## InCeCaCl6 (P-31c, #163)
r²SCAN+U shifted to the HSE06 gap results
direct absorption edge (α = 1 μm⁻¹): 5.29 eV
calculated absorption onset energy minus bandgap: 0.89 eV
direct absorption edge (α = 10 μm⁻¹): 6.65 eV
direct contribution to the absorption coefficient at 589 nm: 0.00 per μm
limiting efficiency of a 0.5-micrometre-thick solar cell based on the direct absorption spectrum: 0.0 %

## double perovskite FeMn2SbO6
r²SCAN+U shifted to the HSE06 gap results
direct absorption edge (α = 1 μm⁻¹): 2.91 eV
calculated absorption onset energy minus bandgap: 0.19 eV
direct absorption edge (α = 10 μm⁻¹): 3.10 eV
direct contribution to the absorption coefficient at 589 nm: 0.00 per μm
limiting efficiency of a 0.5-micrometre-thick solar cell based on the direct absorption spectrum: 5.5 %

## YBiP2O8 (I-4m2, #119)
r²SCAN shifted to the HSE06 gap+SOC results
direct absorption edge (α = 1 μm⁻¹): 5.05 eV
calculated absorption onset energy minus bandgap: 0.07 eV
direct absorption edge (α = 10 μm⁻¹): 5.16 eV
direct contribution to the absorption coefficient at 589 nm: 0.00 per μm
limiting efficiency of a 0.5-micrometre-thick solar cell based on the direct absorption spectrum: 0.0 %

## BTO (P-3m1, #164)
r²SCAN shifted to the HSE06 gap results
direct absorption edge (α = 1 μm⁻¹): 3.53 eV
calculated absorption onset energy minus bandgap: 0.32 eV
direct absorption edge (α = 10 μm⁻¹): 3.98 eV
direct contribution to the absorption coefficient at 589 nm: 0.00 per μm
limiting efficiency of a 0.5-micrometre-thick solar cell based on the direct absorption spectrum: 1.5 %

## zirconium oxysulfate (C2/c, #15)
r²SCAN shifted to the HSE06 gap results
direct absorption edge (α = 1 μm⁻¹): 5.91 eV
calculated absorption onset energy minus bandgap: 0.06 eV
direct absorption edge (α = 10 μm⁻¹): 6.18 eV
direct contribution to the absorption coefficient at 589 nm: 0.00 per μm
limiting efficiency of a 0.5-micrometre-thick solar cell based on the direct absorption spectrum: 0.0 %

## C6H9N3O5S (Cc, #9)
r²SCAN+rVV10 shifted to the HSE06 gap results
direct absorption edge (α = 1 μm⁻¹): 5.31 eV
calculated absorption onset energy minus bandgap: 0.02 eV
direct absorption edge (α = 10 μm⁻¹): 5.60 eV
direct contribution to the absorption coefficient at 589 nm: 0.00 per μm
limiting efficiency of a 0.5-micrometre-thick solar cell based on the direct absorption spectrum: 0.0 %

## SnMgP2O7 (P-1, #2)
r²SCAN shifted to the HSE06 gap results
direct absorption edge (α = 1 μm⁻¹): 4.53 eV
calculated absorption onset energy minus bandgap: 0.06 eV
direct absorption edge (α = 10 μm⁻¹): 4.55 eV
direct contribution to the absorption coefficient at 589 nm: 0.00 per μm
limiting efficiency of a 0.5-micrometre-thick solar cell based on the direct absorption spectrum: 0.0 %

## magnesium sulphide (R3m, #160)
r²SCAN shifted to the HSE06 gap results
direct absorption edge (α = 1 μm⁻¹): 4.59 eV
calculated absorption onset energy minus bandgap: 0.06 eV
direct absorption edge (α = 10 μm⁻¹): 5.54 eV
direct contribution to the absorption coefficient at 589 nm: 0.00 per μm
limiting efficiency of a 0.5-micrometre-thick solar cell based on the direct absorption spectrum: 0.0 %